DFT results

Compound; System; Method; Remark; Result
the gas-phase ligand exchange Mo(CH2CHCH2)Cp(CO)2 + TiCl4 → MoCpCl(CO)2 + Ti(CH2CHCH2)Cl3; -; ωB97X-D3(BJ); -; "Mo-C distance (reacting bond in the first reactant) 2.20 Å; Mo-C Mayer bond order (reacting bond in the first reactant) 1.98; Hirshfeld charge on the Mo in the first reactant 0.38 e; Ti-Cl distance (reacting bond in the second reactant) 2.16 Å; Ti-Cl Mayer bond order (reacting bond in the second reactant) 1.20; Hirshfeld charge on the Ti in the second reactant 0.42 e"
a 4-atom Bi cluster on bare β-Mo2N(001); lowest form found, unreacted with the surface; PBEsol; the same calculation in r2SCAN+rVV10 missed its lab check; "binding energy per atom against isolated adatoms (positive if bound) -0.40 eV; energy to detach one atom as an isolated adatom -0.24 eV; binding energy per atom against free atoms (positive if bound) 4.08 eV; energy to split into adsorbed clusters of 2 and 2 atoms 1.12 eV"
amorphous Ga-Zn-O with Ga:Zn = 5:1; "O atom (bonded to 3 Ga; 2.78 Å from the defect) at an O vacancy (charge 0; the missing O was bonded to 3 Ga; nearest metals Ga at 1.5 Å, Ga at 1.8 Å, Ga at 2.4 Å, Zn at 3.2 Å and Ga at 3.5 Å)"; r²SCAN; "not checked against measurements; a learned potential made the glass; with the core hole its sign may differ"; "initial-state O 1s binding-energy shift (relative to its element's mean in the defect-free film) 0.34 eV; initial-state O 1s binding-energy shift (relative to the same atom without the defect) -0.24 eV"
α-cristobalite SiO2(101) with 4.9 single silanols per nm²; "band of the O-H stretch of weakly hydrogen-bonded OH bonded to Si (the higher in wavenumber of 2 such; one mode per cell) at the reacting site before the step O-H* + Ir(MeCp)(chd) → O-Ir(chd)* + MeCpH (chd = 1,3-cyclohexadiene), 1.6 nm² cell"; rev-vdW-DF2; such values missed their lab check in r2SCAN+rVV10; harmonic wavenumber 3623 cm-1